Computed values

Q: What does DD-PBE0 on HSE06 geometries give for germanium in an interstitial position in Si (charge +1, spin 1/2, about C3v symmetry, nucleus: Si with 4 Si at 2.35 to 2.36 Å, 5.76 Å from the atom with the most spin, mean of 3 alike) (remark: this charge is never the stable one; probably depends on the cell's size)?
A: The Voronoi spin population of the atom is 0.004 electrons.

Task: estimate the r2SCAN on HSE06 geometries result for a carbon-site vacancy neighboring a silicon-site vacancy in zinc-blende SiC (3C polytype, charge +1, spin 3/2, about C3v symmetry, nucleus: Si with 4 C at 1.84 to 1.89 Å, 1.84 Å from the atom with the most spin, mean of 6 alike) (remark: a state with opposed spins is lower; not HSE06's ground state).
Answer: Voronoi spin population of the atom 0.008 electrons

Q: What does hybrid DFT (HSE06) give for a phosphorus atom occupying a silicon lattice site in quartz (SiO<sub>2</sub>) in P3<sub>2</sub>21, No. 154 (charge 0, spin 1/2, about C2 symmetry, nucleus: Si with 4 O at 1.60 to 1.62 Å, 4.5 Å from the atom with the most spin, mean of 2 alike) (remark: this charge is never the stable one)?
A: The Voronoi spin population of the atom is 0.000 electrons.

Q: What does r2SCAN on HSE06 geometries give for N on O's site in rutile SnO2 in P42/mnm (charge +2, spin 1/2, about C1 symmetry, nucleus: Sn with 6 O at 2.01 to 2.20 Å, 2.93 Å from the atom with the most spin) (remark: this charge is never the stable one)?
A: The Voronoi spin population of the atom is 0.011 electrons.

Q: What does DD-PBE0 on HSE06 geometries give for a nitrogen atom occupying an oxygen lattice site neighboring hydrogen in an interstitial position in HfSiO<sub>4</sub> in I4<sub>1</sub>/amd, No. 141 (charge -1, spin 1/2, about C1 symmetry, nucleus: Si with 4 O at 1.61 to 1.63 Å, 3.68 Å from the atom with the most spin) (remark: this charge is never the stable one)?
A: The Voronoi spin population of the atom is 0.009 electrons.

Q: What does hybrid DFT (HSE06) give for a vacancy of O next to a vacancy of O in HfO2 in Pca21 (charge -1, spin 1/2, on the O site with 4 Hf at a mean 2.18 Å and the O site with 4 Hf at a mean 2.18 Å, about C1 symmetry, nucleus: Hf with 5 O at 2.04 to 2.26 Å, 3.26 Å from the atom with the most spin) (remark: this charge is never the stable one; the electron may be partly the host's own)?
A: The Voronoi spin population of the atom is 0.105 electrons, the integrated s spin density inside the atomic PAW sphere is 0.002 electrons, the site-projected net spin of p character (PAW sphere) is 0.003 electrons and the atomic d spin population ρ<sub>d</sub> (PAW sphere) is 0.044 electrons.

Task: estimate the hybrid DFT (HSE06) result for a titanium atom occupying a silicon lattice site neighboring a nitrogen-site vacancy in beta-Si<sub>3</sub>N<sub>4</sub> in P6<sub>3</sub>/m, No. 176 (charge -3, spin 1, on the N site with 3 Si at a mean 1.74 Å, about Cs symmetry, nucleus: Si with 4 N at 1.65 to 1.76 Å, 3.31 Å from the atom with the most spin, mean of 2 alike) (remark: the ground state is unsure).
Answer: Voronoi spin population of the atom 0.011 electrons, integrated s spin density inside the atomic PAW sphere 0.005 electrons, site-projected net spin of p character (PAW sphere) 0.005 electrons and atomic d spin population ρ<sub>d</sub> (PAW sphere) 0.002 electrons

Q: What does hybrid DFT (HSE06) give for iron in an interstitial position in zinc-blende SiGe in F-43m, No. 216 (an ordered alloy, charge 0, spin 1, about Td symmetry, nucleus: Si with 4 Ge at 2.40 Å, 6.05 Å from the atom with the most spin, mean of 12 alike)?
A: The Voronoi spin population of the atom is -0.001 electrons.